Calculated properties

| Compound | Case | Method | Remark | ν̃_harm [cm-1] |
|---|---|---|---|---|
| α-cristobalite SiO2(101) with 4.9 single silanols per nm² | band of the C-C stretch of CH3 bonded to C (one mode per cell) at the reacting site after the step O-SiMe3* + AlMe2(OiPr) → O-AlMe(OiPr)* + SiMe4 (earlier: SiMe3(NMe2) binds at O-H and loses NMe2 as HNMe2), 1.6 nm² cell | PBEsol | such values missed their lab check in r2SCAN+rVV10; the product may have lower forms | 850 |
| amorphous HfO2 with 6.7 OH per nm² | band of the O-H stretch of OH bonded to two Hf (the lower in wavenumber of 2 such; one mode per cell) at the reacting site after the step O-HfCl3* + H2O → O-HfCl2(OH)* + HCl (earlier: HfCl4 binds at O-H and loses Cl as HCl), 1.2 nm² cell | PBEsol | such values missed their lab check in r2SCAN+rVV10; one small patch, and a learned potential made the glass; the product may have lower forms | 3593 |